First-principles data

Calculations on C6H12N2O2S (P-1, no. 2) with r²SCAN+rVV10 shifted to the HSE06 gap yield a long-wavelength refractive index of 1.72, an electronic dielectric constant of 2.94, a n at 589 nm of 1.74, a static electronic birefringence of 0.177, an optical anisotropy Δn (589 nm) of 0.201 and an Abbe number of 36.

Calculations on Mn(C3H6O)2(SCN)2 (P-1, no. 2) with r²SCAN+rVV10 shifted to the HSE06 gap yield a long-wavelength refractive index of 1.71, an electronic dielectric constant of 2.93, a n at 589 nm of 1.75, a static electronic birefringence of 0.366, an optical anisotropy Δn (589 nm) of 0.410 and an Abbe number of 26.

With r²SCAN shifted to the HSE06 gap, we obtain for Ba2GaO3F (P4/nmm) a long-wavelength refractive index of 1.87, an electronic dielectric constant of 3.51, a n at 589 nm of 1.90, a static electronic birefringence of 0.024, an optical anisotropy Δn (589 nm) of 0.030 and an Abbe number of 38.

Calculations on Sr5ZrTi4O15 (strontium zirconium titanium oxide) (Cmmm, no. 65) with r²SCAN shifted to the HSE06 gap yield a long-wavelength refractive index of 2.17, an electronic dielectric constant of 4.70, a n at 589 nm of 2.24, a static electronic birefringence of 0.005, an optical anisotropy Δn (589 nm) of 0.003 and an Abbe number of 21.

With r²SCAN shifted to the HSE06 gap, we obtain for durangite (NaAl(AsO4)F) a long-wavelength refractive index of 1.63, an electronic dielectric constant of 2.65, a n at 589 nm of 1.64, a static electronic birefringence of 0.026, an optical anisotropy Δn (589 nm) of 0.027 and an Abbe number of 68. Experiment gives NaAl(AsO4)F (C2/c) a refractive index of 1.673 (durangite, at 589 nm) and a size of the birefringence of 0.05 (durangite, single crystal, at 589 nm, approximate).

With r²SCAN shifted to the HSE06 gap, we obtain for Cu2ZnO4 (copper zinc oxide) (I41/a, no. 88) a long-wavelength refractive index of 2.95, an electronic dielectric constant of 8.67, a n at 589 nm of 4.41, a static electronic birefringence of 0.285, an optical anisotropy Δn (589 nm) of 0.291 and a photon energy at which the direct absorption coefficient reaches 1 μm⁻¹ of 2.04 eV.

With r²SCAN+rVV10 shifted to the HSE06 gap, we obtain for TcI2F2 (Immm, no. 71) a long-wavelength refractive index of 2.50, an electronic dielectric constant of 6.25, a n at 589 nm of 2.80, a static electronic birefringence of 0.807, an optical anisotropy Δn (589 nm) of 1.155 and a photon energy at which the direct absorption coefficient reaches 1 μm⁻¹ of 1.96 eV.

With r²SCAN shifted to the HSE06 gap + spin-orbit coupling, we obtain for BiHg4S2Cl5 (P21, no. 4) a long-wavelength refractive index of 2.31, an electronic dielectric constant of 5.31, a n at 589 nm of 2.48, a static electronic birefringence of 0.155, an optical anisotropy Δn (589 nm) of 0.193 and a photon energy at which the direct absorption coefficient reaches 1 μm⁻¹ of 2.67 eV.

With r²SCAN+U shifted to the HSE06 gap, we obtain for CaTaWO6 (calcium tantalum tungsten oxide) (P42nm, no. 102) a long-wavelength refractive index of 2.32, an electronic dielectric constant of 5.38, a n at 589 nm of 2.34, a static electronic birefringence of 0.012, an optical anisotropy Δn (589 nm) of 0.187 and a photon energy at which the direct absorption coefficient reaches 1 μm⁻¹ of 1.61 eV.

Calculations on SiTe (Cmc21) with r²SCAN+rVV10 shifted to the HSE06 gap yield a long-wavelength refractive index of 3.27, an electronic dielectric constant of 10.7, a n at 589 nm of 3.26, a static electronic birefringence of 0.202, an optical anisotropy Δn (589 nm) of 1.261 and a photon energy at which the direct absorption coefficient reaches 1 μm⁻¹ of 1.44 eV.

Calculations on Nd2SiO4Se (Pbcm, no. 57) with r²SCAN shifted to the HSE06 gap yield a long-wavelength refractive index of 2.18, an electronic dielectric constant of 4.75, a n at 589 nm of 2.26, a static electronic birefringence of 0.040, an optical anisotropy Δn (589 nm) of 0.028 and an Abbe number of 19.

Calculations on C11H6ClMnO4S (P-1) with r²SCAN+rVV10 shifted to the HSE06 gap yield a long-wavelength refractive index of 1.88, an electronic dielectric constant of 3.54, a n at 589 nm of 1.94, a static electronic birefringence of 0.212, an optical anisotropy Δn (589 nm) of 0.243 and an Abbe number of 20.

With r²SCAN+U shifted to the HSE06 gap, we obtain for CsUI6 (cesium uranium iodide) (R-3, no. 148) a long-wavelength refractive index of 2.15, an electronic dielectric constant of 4.61, a n at 589 nm of 2.19, a static electronic birefringence of 0.027, an optical anisotropy Δn (589 nm) of 0.498 and a photon energy at which the direct absorption coefficient reaches 1 μm⁻¹ of 1.89 eV.

With r²SCAN+rVV10 shifted to the HSE06 gap, we obtain for FeN2F2 (C2/m, no. 12) a long-wavelength refractive index of 1.47, an electronic dielectric constant of 2.16, a n at 589 nm of 1.48, a static electronic birefringence of 0.116, an optical anisotropy Δn (589 nm) of 0.119 and an Abbe number of 66.

With r²SCAN+U shifted to the HSE06 gap, we obtain for RbMn(SO4)2 (C2/m) a long-wavelength refractive index of 1.67, an electronic dielectric constant of 2.80, a n at 589 nm of 1.72, a static electronic birefringence of 0.152, an optical anisotropy Δn (589 nm) of 0.204 and an Abbe number of 16.

Calculations on Li4Y3PuTe8 (lithium yttrium plutonium telluride) (R-3m, no. 166) with r²SCAN+rVV10 shifted to the HSE06 gap yield a long-wavelength refractive index of 2.78, an electronic dielectric constant of 7.70, a n at 589 nm of 3.18, a static electronic birefringence of 0.158, an optical anisotropy Δn (589 nm) of 0.376 and a photon energy at which the direct absorption coefficient reaches 1 μm⁻¹ of 1.49 eV.